Simulation summary

TiAuAl in P-6m2, #187 by EAM (force field) (remark: doubtful: it relaxed to a cell whose proportions differ from the given one's by over 8%) → cell volume per atom 18 Å^3/atom